Calculated properties

| crystal | symmetry | theory | result |
|---|---|---|---|
| Sr2CuO2F2 | I4/mmm, No. 139 | r2SCAN+U | ΔE_hull 47 meV per atom; ρ 5.17 g cm⁻³ |
| Tl3UGe2Se6 | C2/m | hybrid DFT (HSE06) | theoretical minimum direct band gap 1.58 eV |